Computed values

* AgPd$_{2}$Y$_{4}$ (R$\bar{3}$m), $\mathrm{In_{Pd}}$, 1 of 8 replaced: HSE substitution energy 0.69 eV
* Sr3PdP4 (Immm), (100) surface, 11.5 Å film: HISS computed band gap 0.00 eV
* Ag$_{5}$Au$_{4}$Pd (P4/mmm), $\mathrm{Pd_{Au}}$ (q = 0) (site 2 of 2), 40-atom host supercell, chemical potentials taken from the elemental phases: OFR2 (remark: doubtful: it includes the strain energy of another functional's geometry) formation energy -0.11 eV
* Pt$_{3}$SnS$_{4}$Se$_{4}$ (P$\bar{3}$m1), $\mathrm{Pt_{S}}$ (q = 0) (site 1 of 2), 36-atom host supercell: r2SCAN+D3(BJ) mean outward shift of the defect site's first shell of neighbours -0.062 Å, largest shift of a host atom 0.220 Å
* InV$_{4}$C$_{2}$As (P$\bar{6}$m2), $\mathrm{Ti_{V}}$ (site 2 of 2), 1 of 16 replaced: DFT-LDA density of states within about 0.4 eV of the Fermi level 0.625 states/eV per atom
* Hf$_{4}$CaSr$_{3}$O$_{12}$ (Pm), $\mathrm{Ta_{Hf}}$ (site 1 of 2), 1 of 8 replaced: GGA-PBEsol (remark: doubtful) net spin moment of the cell 0.185 μB, largest spin moment on one atom 0.051 μB
* (110)-oriented Fe$_{4}$MnHf$_{5}$ surface (P4/mmm), 8.8 Å thin film: r²SCAN surface energy 2.05 J/m2
* (001)-oriented CrCoP$_{2}$ surface (P2$_{1}$/m), 5.8 Å thin film: DFT-LDA work function 5.46 eV
* SnPd$_{4}$Ca$_{2}$Ge$_{3}$ (P$\bar{4}$m2), $\mathrm{Si_{Ge}}$ (4-fold site), 1 of 12 replaced: HSE density of states within about 0.4 eV of the Fermi level 0.385 states/eV per atom
* (100)-oriented Al$_{3}$Ag surface (P4/nmm), 7.2 Å thin film: HSE computed band gap 0.00 eV
* WFr$_{2}$Br$_{6}$, (111) thin film, approximately 12 Å thick, indexed in the ordered unit cell, with I on the outermost Br sites: r²SCAN work function 4.18 eV
* V$_{2}$Hf$_{2}$C$_{3}$N (Pmmm), $\mathrm{H_{i}}$ (q = 0), 32-atom host supercell, chemical potentials taken from the elemental phases: MS1 (remark: doubtful: it includes the strain energy of another functional's geometry) formation energy 1.55 eV
* Pd$_{4}$Pt$_{3}$CuFe (Fmm2): GGA-PBEsol formation energy -0.11 eV/atom
* Cu$_{2}$MnRb$_{2}$Te$_{4}$, (110) thin film, with a thickness of about 8 Å, orientation given in the ordered crystal's own axes: GGA-PBEsol net magnetic moment 0.33 μB/atom
* BiPt$_{2}$Y$_{2}$ (P4/mbm), $\mathrm{Pt_{Y}}$ (q = 0), 30-atom host supercell: r²SCAN mean outward shift of the defect site's first shell of neighbours -0.103 Å, largest shift of a host atom 0.355 Å
* D022 Pd$_{3}$Nb (I4/mmm), $\mathrm{Cd_{Nb}}$, 1 of 9 replaced: SevenNet-0 (machine-learned potential) substitution energy 0.22 eV
* NiCo$_{4}$ (C2/m): vdW-DF2 (remark: doubtful: it includes the strain energy of another functional's geometry) formation energy 0.11 eV/atom
* (110)-oriented La$_{5}$CS$_{4}$ surface (I4/m), 6.4 Å thin film: r2SCAN+SOC (remark: doubtful: it includes the strain energy of another functional's geometry) surface energy 0.87 J/m2
* VAlF5 (Immm), (001) surface, 3.8 Å film: HSEsol electron affinity 5.67 eV
* BiRhS$_{2}$ (R$\bar{3}$m), $\mathrm{O_{S}}$, 1 of 14 replaced: r²SCAN substitution energy -0.25 eV
* TlKRb$_{2}$Br$_{4}$ (P2/m), $\mathrm{Te_{Br}}$ (next to 2 K, 3 Rb and 1 Tl), 1 of 16 replaced: DFT-LDA (remark: doubtful: it includes the strain energy of another functional's geometry) substitution energy 3.30 eV
* Al$_{6}$Rh$_{5}$Ir (C2/m), $\mathrm{Ge_{Al}}$ (next to 2 Ir and 6 Rh), 1 of 18 replaced: HSE substitution energy 2.15 eV
* wolframite-type MgMoO4 (P2/c), Sb substituting for Mo, 1 in 4: r²SCAN lattice constant a 4.675 Å, lattice constant b 5.689 Å, lattice constant c 4.961 Å, mean distance from the doped site to its 4 nearest neighbours 1.960 Å, change in volume per atom 1.248 %
* NiRhV$_{3}$Ta$_{3}$ (R3): PET-OMat-S (machine-learned potential) volume 15.0 Å³/atom